DFT results

1. TiNb2O6 in P321: DFT (r2SCAN) density 5.42 g/cm³, energy above competing phases 49 meV/atom, cohesive energy 6.77 eV/atom, states at Fermi level 0.40 per eV per atom
2. Sr2ScWO6 in R-3: r²SCAN+U net magnetic moment 0.0 μB/atom
3. W3Be2B2 in Immm: DFT (r2SCAN) net magnetic moment 0.0 μB/atom
4. Sc4Ni3Ir in Pmmm: DFT (r2SCAN) formation energy -0.6 eV/atom
5. Nb3SI3Br4 in P3m1: rev-vdW-DF2 net magnetic moment 0.0 μB/atom
6. Zn2TiO4 (110) surface in I-42d: DFT (r2SCAN) surface energy 1.0 J/m2
7. Ag2CdSiTeSe3 in Cm: r²SCAN+rVV10 net magnetic moment 0.0 μB/atom
8. MgPt3 in Pm-3m, neutral missing Mg atom (v_Mg), under magnesium-rich conditions: DFT (r2SCAN) formation energy 3.2 eV
9. CaRh3B2 (10-10) surface in P6/mmm: the study of adsorption in HSE06+D4 (starting from r²SCAN's structures) adsorption energy of CO by HSE06+D4 -2.428 eV
10. Ra7CaMn4Fe4O24 in R3m: DFT (r2SCAN) formation energy -2.2 eV/atom
11. ordered Mg0.2Hg0.8Te in I-4m2: DFT (r2SCAN) density 6.92 g/cm³, energy above competing phases 6 meV/atom, cohesive energy 1.86 eV/atom
12. B2 TiFe (110) surface, nonmagnetic calculation: DFT (r2SCAN) surface energy 3.0 J/m2